DFT results

When ferroelectric t-PbTiO3(001) (P4mm) between (001)-oriented silver plates with no voltage across them (16 cation planes thick, ending in TiO2 below and PbO above, fcc Ag strained to fit the film, abrupt single-domain model, polarized toward the top interface, planes counted from the interface that the polarization points away from) is calculated with r2SCAN+rVV10 (remark: not checked against measurements; the electrode is strained by up to 5.0%), the mean Bader charge per cation in cation plane 13 is 2.30 e, the mean Bader charge per cation in cation plane 14 is 1.43 e, the mean Bader charge per cation in cation plane 15 is 2.29 e and the mean Bader charge per cation in cation plane 16 is 1.09 e.
We ran LAK ΔSCF on r2SCAN geometries on the O atom (of those within 4 Å) whose 1s level changes most at interstitial H (charge -1) in amorphous InGaO_x (In/Ga = 1/2) (remark: not checked against measurements; a learned potential made the glass; without the cell's charged background, about 0.2 eV higher per unit of positive charge; some sites include a lasting rearrangement of the glass; most sites probably have a lower form) and found that its average O 1s binding energy of the 13 sites bonded to 1 In and 2 Ga minus the average for O in the defect-free film is -0.30 eV.